{"formula": "a-InGaZnO4 (low density, 4.75 g/cc)", "case": "O atom (neighbours Ga at 1.85 Å (which has 4 O), In at 2.09 Å (4 O), In at 2.39 Å (6 O); 3.19 Å from the defect) at an O vacancy (charge +1; the missing O was bonded to 3 In; nearest metals In at 2.0 Å, In at 2.3 Å, In at 2.4 Å, Ga at 3.3 Å and Ga at 3.7 Å)", "xc": "HSE06 on r²SCAN geometries", "remark": "not checked against measurements; a learned potential made the glass; this form is never the stable one in HSE06", "A_iso(¹⁷O) [MHz]": -46.2, "¹⁷O hyperfine coupling Axx (smallest-magnitude principal value) [MHz]": -29.1, "intermediate-magnitude ¹⁷O A-tensor principal component [MHz]": -29.4, "largest-magnitude principal component of the oxygen-17 hyperfine interaction [MHz]": -80.2}
{"formula": "amorphous Ga-Zn oxide (Ga:Zn = 5:1)", "case": "O atom (neighbours Ga at 1.86 Å (which has 4 O), Ga at 1.93 Å (4 O), Zn at 2.11 Å (4 O); 2.71 Å from the defect) at an O vacancy (charge +1; the missing O was bonded to 3 Ga; nearest metals Ga at 1.9 Å, Ga at 2.1 Å, Ga at 2.2 Å, Zn at 2.9 Å and Ga at 3.0 Å)", "xc": "HSE06 on r²SCAN geometries", "remark": "not checked against measurements; a learned potential made the glass; it may ionize in a larger cell; this form is never the stable one in HSE06", "A_iso(¹⁷O) [MHz]": -146, "¹⁷O hyperfine coupling Axx (smallest-magnitude principal value) [MHz]": -137, "intermediate-magnitude ¹⁷O A-tensor principal component [MHz]": -137, "largest-magnitude principal component of the oxygen-17 hyperfine interaction [MHz]": -164}
{"formula": "amorphous oxide with a metal composition of In:Ga:Zn = 1:3:6", "case": "O atom (neighbours Ga at 1.80 Å (which has 4 O), Zn at 1.91 Å (4 O), Zn at 2.00 Å (4 O); 2.57 Å from the defect) at interstitial H (charge 0; as H on metal; nearest metals Zn at 1.7 Å, Zn at 1.7 Å, Ga at 2.5 Å, Zn at 2.9 Å and In at 3.4 Å)", "xc": "LAK on r²SCAN geometries", "remark": "a learned potential made the glass; the structure isn't a minimum in HSE06; this form is never the stable one in HSE06", "A_iso(¹⁷O) [MHz]": -15.3, "¹⁷O hyperfine coupling Axx (smallest-magnitude principal value) [MHz]": -0.5, "intermediate-magnitude ¹⁷O A-tensor principal component [MHz]": -0.6, "largest-magnitude principal component of the oxygen-17 hyperfine interaction [MHz]": -45.0}
{"formula": "amorphous In-Ga mixed oxide with a molar In-to-Ga ratio of 1:5", "case": "O atom (neighbours Ga at 1.89 Å (which has 4 O), Ga at 1.96 Å (5 O), Ga at 2.07 Å (5 O); 2.37 Å from the defect) at an O vacancy (charge +1; the missing O was bonded to 3 Ga; nearest metals Ga at 1.5 Å, Ga at 1.9 Å, Ga at 2.1 Å, Ga at 3.2 Å and Ga at 3.5 Å)", "xc": "HSE06 on r²SCAN geometries", "remark": "not checked against measurements; a learned potential made the glass; this form is never the stable one in HSE06", "A_iso(¹⁷O) [MHz]": -63.7, "¹⁷O hyperfine coupling Axx (smallest-magnitude principal value) [MHz]": -47.7, "intermediate-magnitude ¹⁷O A-tensor principal component [MHz]": -48.0, "largest-magnitude principal component of the oxygen-17 hyperfine interaction [MHz]": -95.2}
{"formula": "amorphous In-Ga-Zn oxide (In:Ga:Zn = 1:3:2)", "case": "O atom (neighbours Ga at 1.81 Å (which has 3 O), In at 2.07 Å (5 O), In at 2.17 Å (6 O); 2.75 Å from the defect) at an O vacancy (charge +1; the missing O was bonded to 2 Ga and 1 Zn; nearest metals Ga at 1.7 Å, Ga at 1.8 Å, Zn at 2.0 Å, Ga at 2.7 Å and Zn at 3.4 Å)", "xc": "HSE06 on r²SCAN geometries", "remark": "not checked against measurements; a learned potential made the glass; this form is never the stable one in HSE06", "A_iso(¹⁷O) [MHz]": -29.4, "¹⁷O hyperfine coupling Axx (smallest-magnitude principal value) [MHz]": -20.8, "intermediate-magnitude ¹⁷O A-tensor principal component [MHz]": -21.4, "largest-magnitude principal component of the oxygen-17 hyperfine interaction [MHz]": -45.9}
{"formula": "amorphous In-Zn mixed oxide with a molar In-to-Zn ratio of 2:1", "case": "O atom (neighbours In at 2.19 Å (which has 6 O), Zn at 2.21 Å (4 O), In at 2.24 Å (5 O), In at 2.27 Å (6 O), In at 2.41 Å (4 O); 2.98 Å from the defect) at an O vacancy (charge +1; the missing O was bonded to 3 In and 1 Zn; nearest metals In at 1.8 Å, In at 2.2 Å, Zn at 2.2 Å, In at 2.8 Å and In at 3.6 Å)", "xc": "HSE06 on r²SCAN geometries", "remark": "not checked against measurements; a learned potential made the glass; it may ionize in a larger cell; this form is never the stable one in HSE06", "A_iso(¹⁷O) [MHz]": -77.0, "¹⁷O hyperfine coupling Axx (smallest-magnitude principal value) [MHz]": -65.0, "intermediate-magnitude ¹⁷O A-tensor principal component [MHz]": -66.0, "largest-magnitude principal component of the oxygen-17 hyperfine interaction [MHz]": -100}
{"formula": "amorphous Ga-Zn mixed oxide with a molar Ga-to-Zn ratio of 1:5", "case": "O atom (neighbours Zn at 1.87 Å (which has 4 O), Zn at 1.93 Å (4 O), Zn at 1.97 Å (4 O); 3.6 Å from the defect) at interstitial H (charge 0; as H on metal; nearest metals Zn at 1.7 Å, Zn at 1.7 Å, Ga at 2.9 Å, Zn at 3.0 Å and Zn at 3.1 Å)", "xc": "LAK on r²SCAN geometries", "remark": "a learned potential made the glass; the structure isn't a minimum in HSE06; this form is never the stable one in HSE06", "A_iso(¹⁷O) [MHz]": -19.1, "¹⁷O hyperfine coupling Axx (smallest-magnitude principal value) [MHz]": -4.0, "intermediate-magnitude ¹⁷O A-tensor principal component [MHz]": -4.3, "largest-magnitude principal component of the oxygen-17 hyperfine interaction [MHz]": -48.9}
{"formula": "amorphous In-Ga-Zn oxide (In:Ga:Zn = 1:2:1)", "case": "O atom (neighbours Ga at 1.83 Å (which has 3 O), In at 2.16 Å (5 O), In at 2.21 Å (6 O); 2.78 Å from the defect) at an O vacancy (charge +1; the missing O was bonded to 1 In, 1 Ga and 1 Zn; nearest metals Ga at 1.9 Å, In at 2.1 Å, Zn at 2.1 Å, Zn at 3.4 Å and Ga at 3.5 Å)", "xc": "HSE06 on r²SCAN geometries", "remark": "not checked against measurements; a learned potential made the glass; this form is never the stable one in HSE06", "A_iso(¹⁷O) [MHz]": -68.0, "¹⁷O hyperfine coupling Axx (smallest-magnitude principal value) [MHz]": -48.0, "intermediate-magnitude ¹⁷O A-tensor principal component [MHz]": -48.0, "largest-magnitude principal component of the oxygen-17 hyperfine interaction [MHz]": -107}